formula	space group	system	functional	result
Cu2InBTe2Se2	P1	-	PET-OMAD-S (machine-learned potential)	softest optical mode frequency at q = 0 (negative if unstable) 51.78 cm^-1
Pd3HgO6	Cmmm, orthorhombic	in the unit cell of Pd3ZnO6	HSE	calculated min. direct gap 1.396 eV
SrHfPt2	P4/mmm, tetragonal	-	HSE	E_form -1.0 eV per atom
CuSbTe	Pnma	-	r²SCAN	theoretical density 6.088 g/cm³; avg. NN distance r_NN 2.557 Å; lattice parameter along the a axis 12.94 Å; b 4.335 Å; lattice constant c 6.087 Å; mean Te-site bond distance (CN = 4) 2.632 Å